Computed values

Crystal & Space group & Functional & Mean atomic volume [Å³/atom] \\
\hline
Hf-Ta-Ru compound Hf$_3$TaRu$_4$ & Im$\bar{3}$m, No. 229 & r2SCAN & 17 \\
Ta$_3$SiC & Cmcm, No. 63 & r2SCAN & 14 \\